* orthorhombic ordered Sn0.5Ge0.5Te (space group Pmn21), -1.5% equibiaxial strain in (010): rVV10 lattice constant a 4.331 Å, lattice constant b 12.33 Å, lattice constant c 4.682 Å, density 5.931 g/cm³, mean distance to the nearest neighbour 2.921 Å, shortest distance from Te to its first shell of neighbours 2.813 Å
* SmPd2Ga2 (space group I4/mmm), -1% biaxial strain in the (110) plane: SevenNet-l3i5 (machine-learned potential) (remark: doubtful: it relaxed to a cell whose proportions differ from the given one's by over 8%) energy relative to the unstrained cell 0.983 meV/atom, mean in-plane stress, positive in tension -0.787 GPa
* monoclinic Bi1 Ga1 Ge1 Te4 (space group P2): DFT-PBE mean distance from the Ga site to its 6 nearest neighbours 3.134 Å
* orthorhombic lutetium manganese oxide (Lu2Mn2O5) (space group Pbam): PBE+U formation energy -2.97 eV/atom